Compound, Space group, Case, Theory, Result
magnesium manganese aluminum selenide (Mg2Mn3AlSe8), #166, (11-20)-plane biaxial strain: +2%, PBEsol, cell volume per atom 22.3 Å^3/atom
SnSiO4, #65, "(100) plane strained biaxially by -4.5%, remaining dimensions unchanged", SCAN, computed band gap Eg 3.96 eV